DFT results

HSE06 run on O-deficient site (V_O) with added N close to the a-SiO2/a-InGaZnO4 interface, depth in a-InGaZnO4 = 2.2 Å, relative to interface 1 (remark: one site in one model; a lower structure may be missing; the passivant doesn't stay bonded at the defect; includes a wider rearrangement of the stack; an unsure charge correction; not checked against measurements) finished: energy required to remove the N atom to a free atom, with the Fermi level at the VBM of amorphous InGaZnO4 = 7.65 eV, binding energy E_b referenced to an isolated N atom, positive for a bound state, for the Fermi level at the middle of the amorphous InGaZnO4 band gap = 3.72 eV
HSE06+D3(BJ) run on V_S + N near the interface of amorphous SiO2 on single-layer MoS2, 1.5 Å from interface 1 in monolayer MoS2 (remark: one site in one model; a broken-symmetry spin state; not checked against measurements) finished: energy released on binding a free N atom, with the defect in charge state -1 both before and after = 6.50 eV, N binding energy vs. the free atom, positive when bound, E_F at the 1L-MoS2 CBM = 6.50 eV
r2SCAN run on O-deficient site (V_O) with added N close to the a-HfO2/a-SiO2 interface, depth in a-HfO2 = 2.7 Å, relative to interface 1 (remark: one site in one model; includes a wider rearrangement of the stack; a lower structure may be missing; the passivant doesn't stay bonded at the defect; not checked against measurements) finished: energy required to remove the N atom to a free atom, with the Fermi level at the VBM of amorphous HfO2 = 3.11 eV